formula	symmetry	theory	remark	ΔH_mix relative to Rb2LaInO4 (P2/m) and Tl2LaInO4 (P2/m) [meV atom⁻¹]
In2La2TlRb3O8	C2/m	MACE-MPA-0 (machine-learned potential)	doubtful: the cell and its end members may not have kept one structure	6.611
InLaTlRbO4	P2/m	r²SCAN	-	0.030